First-principles data

rhombohedral ordered Sc<sub>0.25</sub>In<sub>0.5</sub>Al<sub>0.25</sub>N (space group R-3m) by DFT (PBEsol) -> lowest optical-branch frequency at the BZ center (negative for an imaginary mode) 92.88 cm-1, average electronic part of the relative permittivity 8.404, static refractive index n(0) averaged over directions 2.899
tetragonal CuTaTi<sub>2</sub> (space group P4/mmm) by DFT (PBEsol) -> lowest optical-branch frequency at the BZ center (negative for an imaginary mode) 134.4 cm-1
CoPdCu2In (space group P3m1), on the lattice of CoPdAu2In by PET-OMat-S (machine-learned potential) -> lowest optical-branch frequency at the BZ center (negative for an imaginary mode) 62.74 cm-1
cubic AuInMg (space group F-43m) by HISS -> lowest optical-branch frequency at the BZ center (negative for an imaginary mode) 125.4 cm-1
trigonal Nb<sub>5</sub>S<sub>6</sub>Ta (space group P-31m) by MACE-MPA-0 (machine-learned potential) -> lowest optical-branch frequency at the BZ center (negative for an imaginary mode) -36.04 cm-1
hexagonal BiK<sub>2</sub>Na (space group P6<sub>3</sub>/mmc), (0001)-plane biaxial strain: -1% by MACE-MPA-0 (machine-learned potential) -> lowest optical-branch frequency at the BZ center (negative for an imaginary mode) 31.11 cm-1
trigonal CdMnO<sub>3</sub>Zn (space group P-3m1) by SevenNet-l3i5 (machine-learned potential) (remark: not the ground state) -> lowest optical-branch frequency at the BZ center (negative for an imaginary mode) 48.82 cm-1
MgCdPd3Si (space group R3m), +1.6% uniaxial strain along [1-100] by MACE-MPA-0 (machine-learned potential) -> lowest optical-branch frequency at the BZ center (negative for an imaginary mode) -39.67 cm-1